Calculated properties

When an O atom (bonded to 3 Ga; to 2 Ga and 1 Zn without the defect; 1.52 Å from the defect) at an O vacancy holding one H (charge +1; as H on metal; the missing O was bonded to 3 Ga; nearest metals Ga at 1.6 Å, Ga at 2.1 Å, Ga at 2.7 Å, Ga at 2.8 Å and In at 3.3 Å) in amorphous InGaZnO4 (cooled at 3 K/ps) is calculated with r2SCAN (remark: such values missed their lab check; a learned potential made the glass; includes a lasting rearrangement of the glass), the quadrupole coupling C_Q of ¹⁷O is 5.36 MHz and the field-gradient asymmetry η is 0.39.